Simulation summary

LaNbNi10 (Pmmm, no. 47) by r2SCAN + SOC => MAE/V 0.029 MJ/m³, magnetocrystalline anisotropy energy 0.0028 meV per magnetic atom
Ba2OSe (Pmn21, no. 31), O_i by r2SCAN+rVV10 with HSE06 band edges (remark: further charges may be stable) => zero-phonon energy for electron capture at a centre of charge -1 1.42 eV
BaNi3Au2 (P6/mmm, no. 191), 197Au Mössbauer spectrum by r2SCAN => nuclear quadrupole splitting of Au -3.96 mm/s, principal component of the electric field gradient at the gold site -37.4 ×10²¹ V/m², EFG asymmetry parameter η at the Au site 0.00
rutile magnesium fluoride (P42/mnm, no. 136), Zn_Mg by r2SCAN with HSE06 band edges => (0/2-) defect level below the bottom of the conduction band 0.23 eV
KF5 (P-1, no. 2) by r2SCAN shifted to the HSE06 gap => lowest photon energy with direct absorption coefficient α_dir ≥ 1 μm⁻¹ 4.16 eV, calculated absorption onset relative to the band gap 0.02 eV, lowest photon energy with direct absorption coefficient α_dir ≥ 10 μm⁻¹ 4.41 eV, direct contribution to the absorption coefficient at 589 nm 0.00 per μm, ideal solar cell efficiency η (thickness L = 0.5 μm, direct absorption) 0.0 %
Mn2F7 (C2/c) by r2SCAN+U+rVV10 shifted to the HSE06 gap => refractive index n (λ → ∞) 3.19, index of refraction at 589 nm 1.22
Zr3PtAl3Ge2 (P-62m, no. 189) by r2SCAN => principal component of the electric field gradient at the platinum site -4.22 ×10²¹ V/m², EFG asymmetry parameter η at the Pt site 0.00
As2Te2Se (R-3m, no. 166), V_Te by HSE06 (remark: further charges may be stable) => (2+/0) defect level above the top of the valence band 0.62 eV, (2+/0) defect level below the bottom of the conduction band 0.20 eV
C16H10Cl2N2O4 (P21/c) by r2SCAN+rVV10 shifted to the HSE06 gap => index of refraction at 589 nm 1.50
FeRh2Ir (I4/mmm, no. 139) by r2SCAN + SOC => MAE/V 0.0004 MJ/m³, magnetocrystalline anisotropy energy 0.0001 meV per magnetic atom
HfPtCu (Cmcm) by r2SCAN => principal component of the electric field gradient at the hafnium site 11.6 ×10²¹ V/m², EFG asymmetry parameter η at the Hf site 0.00, absolute value of eQV_zz/h at the hafnium nucleus 947 MHz, frequency of the uppermost Hf NQR line 203 MHz, principal component of the electric field gradient at the platinum site -9.08 ×10²¹ V/m², EFG asymmetry parameter η at the Pt site 0.61
BaTiTeO6 (P312, no. 149) by r2SCAN => rms atomic displacement of barium per Cartesian direction at 0 K 0.040 angstrom, rms atomic displacement of titanium per Cartesian direction at 0 K 0.042 angstrom, rms atomic displacement of tellurium per Cartesian direction at 0 K 0.031 angstrom, rms atomic displacement of oxygen per Cartesian direction at 0 K 0.058 angstrom
Cs2CoMnSe4 (C2/c, no. 15) by r2SCAN+rVV10 => net spin moment 0.0 μ_B/atom
Ba2LaTaO6 (P21/c, no. 14), La_Ba, in the growth limit that most favours this defect by r2SCAN with HSE06 band edges (remark: further charges may be stable) => defect formation energy ΔHD,q (q = +1, EF = EV) -3.34 eV, defect formation energy ΔHD,q (q = -1, EF = EV) 6.74 eV
MgHgO2 (R-3m, no. 166), Hg_i by r2SCAN with HSE06 band edges => (2+/+) defect level below the bottom of the conduction band 1.09 eV, (0/-) defect level below the bottom of the conduction band 0.35 eV
AgMo(SO4)2 (C2/m) by r2SCAN+U => effective mass of electrons along the crystallographic b axis 2.1 mₑ, effective mass mn* for electrons 15° away from [10−1] 3.3 mₑ, effective mass mn* for electrons 21° away from [101] 11 mₑ